Within MACE-MPA-0 (machine-learned potential), a (110)-oriented surface of Rh2NbCa [P4/mmm] (slab thickness = 6.7 Å) is found to have a surface energy of 1.13 J/m².
The (110) surface of MgZr4Zn [P4/mmm] (6.6 Å film) was studied in DFT (LDA) (remark: doubtful: it includes the strain energy of another functional's geometry), where its surface energy equals 1.86 J/m².